First-principles data

zinc(II) oxide (ZnO), palladium atom occupying a zinc lattice site, charge +2, spin 1, about C3v symmetry, nucleus: Zn with 4 O at 1.92 to 2.06 Å, 3.02 Å from the atom with the most spin, mean of 3 alike by r2SCAN on HSE06 geometries (remark: the isotropic part lacks core polarization) -> ⁶⁷Zn isotropic hyperfine interaction A$_{iso}$ -3.21 MHz, ⁶⁷Zn anisotropic hyperfine constant b (A∥ = a + 2b) 0.05 MHz